DFT (LDA) predicts that ZnMgPI (P3m1, no. 156) (remark: without LO-TO splitting) has a highest-frequency Γ mode without LO–TO splitting of 421 1/cm.
SevenNet-l3i5 (machine-learned potential) predicts that GaNi3Mg2 (R-3m, no. 166) (+4.5% uniaxial strain parallel to [1-100]) has an E_strain of 9.819 meV atom⁻¹ and a σ_uniaxial (tensile > 0) of 5.021 GPa.
PET-OMAD-S (machine-learned potential) gives Ba2ZrTiO6 (Amm2) (+2% biaxial strain in the (001) plane) an E_strain of 9.727 meV atom⁻¹ and an average in-plane normal stress (+ tensile, − compressive) of 5.456 GPa.
DFT (LDA) predicts that MgZn2S3 (Pmn21) has a mean atomic volume of 20 Å^3/atom.
DFT-PBE gives In3GaSc2N6 (Cm, no. 8) (-2% (100) biaxial strain) (remark: doubtful) a harmonic average of the effective mass of holes over crystal directions of 0.483 m₀.
DFT-r2SCAN gives ZnTe (P6422, no. 181) a calculated energy band gap of 1.0 eV. Experiment gives ZnTe (cubic, F-43m) a band gap of 2.26 eV (300 K).
DFT-r2SCAN predicts that KLiSbNbO6 (R3, no. 146) has a calculated energy band gap of 3.3 eV.
DFT (LDA) predicts that AlGaIn2N4 (Pm, no. 6) (remark: doubtful: it includes the strain energy of another functional's geometry) has a formation energy of -0.8 eV atom⁻¹.